InTaC2 [P63mc] by DFT-PBEsol -> CBM effective mass 0.71 m_0
BaSc$_{2}$ZrO$_{6}$ [P4/mmm, no. 123] by DFT-r2SCAN -> CBM effective mass 0.84 m_0
CsRb$_{3}$Se$_{6}$ [Cm, no. 8], -4.5% (001) biaxial strain by revPBE -> CBM effective mass 0.45 m_0
InGaAl3As5 [R3m], +1.5% biaxial strain in the (0001) plane by DFT-PBE (remark: doubtful: the gap is so narrow that the bands may be inverted) -> CBM effective mass 0.04 m_0
CdZnSSe [P3m1], +1.5% biaxial strain in the (0001) plane by DFT-PBEsol -> CBM effective mass 0.10 m_0
KLiTa$_{2}$O$_{6}$ [C2, no. 5], ε$_{biax}$ = +2% in the (010) plane, all other strains zero by DFT-PBEsol -> CBM effective mass 2.15 m_0
Li$_{2}$TaAsO$_{6}$ [R-3, no. 148] by LDA+U -> CBM effective mass 0.69 m_0
NaCaSb [P4/nmm] by LDA (VWN) -> CBM effective mass 0.44 m_0